Calculated properties

amorphous phase of In-Ga-Zn-O with 2:1:2 cation stoichiometry, Zn atom (bonded to 4 O; 2.67 Å from the defect) at an O vacancy holding two H (charge +2; as one H on metal and a hydroxyl; the missing O was bonded to 2 In and 1 Zn; nearest metals In at 1.8 Å, Zn at 2.5 Å, Zn at 2.7 Å, In at 2.8 Å and Zn at 3.2 Å) by HSE06 on r2SCAN geometries (remark: such values missed their lab check; a learned potential made the glass; the structure isn't a minimum in HSE06; includes a lasting rearrangement of the glass) → C_Q(⁶⁷Zn) -19.2 MHz